AlW(BO3)2 in #148 by r2SCAN+U → density 6.05 g/cm³, energy above competing phases 15 meV/atom
Na3Au5S4 in #166 by HSE06 → theoretical least direct gap 3.21 eV
ordered MgSe0.5S0.5 in #115 by r²SCAN → volume 24.4 Å³ per atom
ScHO in #216 by HSE06 → volume 9.7 Å³ per atom
SrMg2N2 in #164 by r²SCAN → shear modulus 77 GPa, Young's modulus 185 GPa
Bi4Sc2In6Ga4O21 in #8 by r²SCAN → bulk modulus 129 GPa
Bi2InO6 in P42/mnm by r2SCAN+rVV10 → volume 13.9 Å³ per atom
Na2ZnSn4Ge in #9, (111) slab by r²SCAN (remark: perhaps lowered by a distortion) → surface energy 0.55 J/m²